Calculated properties

Task: estimate the HSE06 on r²SCAN geometries result for hexagonal SiC (4H, P6₃mc) containing 7.6×10²⁰ Mg atoms/cm³ in place of 1.56% of the Si atoms (neutral dopant in a periodic supercell, quasi-cubic site with 4 C neighbors, undoped r2SCAN lattice parameters, 3m site symmetry, without SOC) (remark: not checked against measurements).
Answer: calculated undoped host band gap 3.136 eV

Q: What does HSE06 on r²SCAN+rVV10 geometries give for HfS2 (P-3m1) with P on 2.08% of the S sites (6.2×10²⁰ cm⁻³) (bulk layered crystal, periodic array of neutral dopants, at the undoped r2SCAN+rVV10 lattice, no spin-orbit coupling) (remark: not checked against measurements)?
A: The calculated undoped host band gap is 1.855 eV and the calculated occupied–unoccupied gap of the doped cell on the sampled k-grid is 0.803 eV.